Simulation summary

## NbZrN [#129]
r²SCAN results
shear modulus G: 104 GPa
Young's modulus E: 268 GPa

## Mg4Te3Br2 [#119]
r2SCAN+rVV10 results
ρ: 3.65 g/cc
decomposition energy (negative if stable): 57 meV atom⁻¹
cohesive energy Ec: 3.17 eV per atom

## AgCu3O2 [R-3m], temperature: 600, bands: hse06, carriers: electrons, doping: 19
AMSET without the carriers' screening of phonons (r2SCAN's bands fitted to HSE06's, with spin-orbit coupling) results
μn at 600 K from AMSET: 12 cm2/V·s
electron mobility μe at 600 K along the second-highest-mobility axis (AMSET): 10 cm2/V·s
polar optical phonon (POP) fraction of intrinsic electron scattering at 600 K: 84 %
inverse electron lifetime due to polar phonons in the impurity-free crystal at 600 K: 104.0 per ps
electron mobility at n = 10¹⁹ cm⁻³ and 600 K (AMSET): 11 cm2/V·s
electron conductivity σn at 600 K (10¹⁹ electrons/cm³, AMSET): 17 S/cm

## Cu3LaO4 [#223]
r2SCAN, from the optical spectrum results
Drude plasma energy ħω_p: 1.34 eV

## ordered ZrSe2.5S0.5 [#6], start: r²SCAN
GW (G0W0 from r2SCAN) results
theoretical energy gap: 1.48 eV

## Be3PoTe2 [#119], temperature: 300
Boltzmann equation in PET-MAD, on a structure that the potential relaxed and DFT didn't results
proportion of lattice thermal conductivity due to interband phonon tunnelling at 300 K (Boltzmann transport, machine-learned interatomic potential): 0.22 %
four-phonon scattering fraction for heat-carrying phonons at 300 K (BTE, MLIP): 11.1 %
κ-weighted median phonon MFP (MLIP, BTE, 300 K): 190.3 nm
κL along a at 300 K (MLIP, BTE): 43.00 W/(m K)
lattice thermal conductivity along the b axis at 300 K from the Boltzmann transport equation with a machine-learning potential: 43.00 W/(m K)
κL along c at 300 K (MLIP-BTE): 26.50 W/(m K)

## Ti3MgLa2Ba2O12(11-26) surface [#148]
r²SCAN results
VBM depth below vacuum: 5.67 eV

## PtP2(10-17) surface [#166]
r2SCAN+D4 results
surface energy σ: 1.37 J/m^2

## Bi2MnTiO6 [R3]
r²SCAN results
theoretical energy gap: 1.77 eV

## S6As4O6 [#166]
HSE06+D3 results
theoretical energy gap: 3.16 eV

## TiSi39C40(001) surface [#6]
r²SCAN results
remark: may be polar
surface energy σ: 3.65 J/m^2

## Nb2Ti [#164]
r2SCAN+rVV10 results
ρ: 7.37 g/cc
decomposition energy (negative if stable): 23 meV atom⁻¹
cohesive energy Ec: 6.13 eV per atom
density of states at the Fermi level: 1.29 per eV per atom

## Cu2TaNbO6 [C2/m], gap: own, wavelength: 193, period: 100, width: 30, height: 150
r2SCAN+U, with independent particles results
index of refraction of the film at 193 nm: 2.02
extinction coefficient k of the film at 193 nm: 1.33

## Sc6Zr2N7 [Fm-3m]
r²SCAN results
r2SCAN electron-phonon resistivity at 300 K in the lowest-resistivity direction: 19.64 uOhm cm
ratio of the largest to the smallest principal resistivity calculated with r2SCAN: 1.00
Ziman resistivity ρe-ph at T = 77 K: 0.73 uOhm cm
temperature coefficient of resistivity (TCR) due to electron-phonon scattering at 300 K, calculated with r2SCAN: 0.505 % per K
Drude momentum relaxation time at T = 300 K calculated with r²SCAN: 16.0 fs
unscreened plasma frequency ωp from the r²SCAN functional: 3.95 eV

## Cu3HfTa3O11 [Cc]
r2SCAN+U results
ρ: 8.42 g/cc
decomposition energy (negative if stable): 24 meV atom⁻¹

## Cd5P2I4 [Cm], (110) surface
r2SCAN+rVV10 results
surface energy σ: 0.38 J/m^2